DFT results

O-modified Ge(100) (1.6 O atoms/nm² added to the clean p(2×2) buckled-dimer surface), recoil ejection of O from the surface, outward normal impulse on the oxygen atom, bound to the surface via 2 germanium neighbors and recessed 0.10 Å from the highest atom, recoil energy 7.325 eV, one trajectory in a 1.28 nm² cell at 0 K by r²SCAN molecular dynamics → peak retarding force on the recoiling oxygen atom 4.98 eV/Å, vertical rise Δz of O at maximum force 0.80 Å, polar angle of the outgoing velocity as the O comes free 33 deg, kinetic energy of O parallel to the surface at the moment of escape 0.33 eV, slab kinetic energy at the moment of O escape 0.33 eV, maximum substrate atom displacement at the moment of O escape 0.40 Å